Simulation summary

Calculations on trigonal Sn$_{3}$Ge$_{3}$Si$_{2}$ (#156) with GFN1-xTB (tight binding) yield an elastic stiffness constant C$_{44}$ of 16.35 GPa, a Poisson's ratio from the Hill-averaged bulk and shear moduli of 0.409, a Vickers hardness H$_{V}$ from an empirical formula of 1.561 GPa, a longitudinal wave velocity of the polycrystalline aggregate of 3.717 km s⁻¹, a transverse elastic wave velocity in the polycrystal of 1.457 km s⁻¹ and a θ$_{D}$ from elastic constants of 164.2 K.
Calculations on Cs2TaNbO6 (Pmm2) (-2.4% biaxial strain in the (001) plane) with GGA-PBE yield a strain-induced change in total energy of 12.88 meV atom⁻¹ and a mean in-plane stress (negative in compression) of -4.530 GPa.
Calculations on In2GaPAs2 (Cm) (+2% biaxial strain in the (001) plane, other dimensions held) with HSE06+D4 (remark: doubtful: the step to a band edge, which was taken from another method's bands, may not hold here) yield a calculated electronic band gap of 0.65 eV.
With GGA-PBEsol, we obtain for cubic AlNaK$_{2}$F$_{6}$ (#225) an electron band mass of 0.53 m_e.